compound; space group; system; theory; remark; result
WSSe; Pmma; neutral point defect Se_{i}, vs. pure elements, 24 atoms/cell; HSE06+D3(BJ); doubtful: it includes the strain energy of another functional's geometry; energy of formation 2.4 eV
Na2SrO2 (11-20) surface; P-3m1; film 5.6 angstroms in thickness; MACE-MPA-0+D3(BJ) (machine-learned potential); -; E_surf 1.1 J m⁻²
Mg2Cd3SSe4; Cm; -; PBEsol; -; median optical transition energy 5.240 eV
MgZrCo2 (110) surface; Fm-3m; film 8.6 angstroms in thickness; v2-sregTM; -; N(E) within ~0.2 eV of E_F 0.722 states/eV per atom